bare Cu(111), reaction C6H9* + H2O → BuCCH + OH* at a full inhibitor layer of 1-hexyne (bound by BuCCH → C6H9* + ½ H2; 6.1 per nm²), 1.48 nm² cell / rev-vdW-DF2//r2SCAN+rVV10 (remark: r2SCAN+rVV10 missed its lab check on layers' densities and losses; includes a rearrangement of the surface) / activation barrier relative to the adsorbed state: 0.79 eV
amorphous SiO2 with 4.1 OH per nm², reaction O-H* + AlH3(NMe3) → O-AlH2(NMe3)* + H2 (AlH3(NMe3) = trihydrido(trimethylamine)aluminium), 1.45 nm² cell / r2SCAN+rVV10 (remark: this method missed its lab check on barriers; one patch of a glass that a learned potential made; the slab has a lower form) / activation barrier relative to the adsorbed state: 0.42 eV / TS energy relative to separated reactants: -0.75 eV